Computed values

gaseous TeCl(NHtBu), name: (tert-butylamido)chlorotellurium
functional: G0W0@ωB97X-D3(BJ)//ωB97X-D3(BJ)
remark: not checked against measurements
negative of the energy of occupied level 20 relative to vacuum, counted from the highest, degenerate levels grouped: 27.9 eV

gaseous InCl2(iPr-amd), name: dichloro(N,N'-diisopropylacetamidinato)indium
functional: G0W0@ωB97X-D3(BJ)//ωB97X-D3(BJ)
remark: not checked against measurements
negative of the energy of occupied level 20 relative to vacuum, counted from the highest, degenerate levels grouped: 20.7 eV
negative of the energy of occupied level 21 relative to vacuum, counted from the highest, degenerate levels grouped: 22.7 eV
negative of the energy of occupied level 22 relative to vacuum, counted from the highest, degenerate levels grouped: 23.3 eV
negative of the energy of occupied level 23 relative to vacuum, counted from the highest, degenerate levels grouped: 23.8 eV
negative of the energy of occupied level 24 relative to vacuum, counted from the highest, degenerate levels grouped: 23.9 eV
negative of the energy of occupied level 25 relative to vacuum, counted from the highest, degenerate levels grouped: 24.6 eV